{"compound": "Ge vacancy near the relaxed Si0.25Ge0.75(001)/SiO2 interface", "system": "6.1 Å into the Si0.25Ge0.75 from interface 2, at a site bonded to 3 Ge + 1 Si", "method": "HSE06", "remark": "one site in one model; shallow levels aren't counted; a nearby site is lower; a lower state of another sort isn't counted", "stable charge state at the VBM of Si0.25Ge0.75 [e]": 0.00, "thermodynamically stable charge state at EF = E_CBM in Si0.25Ge0.75 [e]": -3}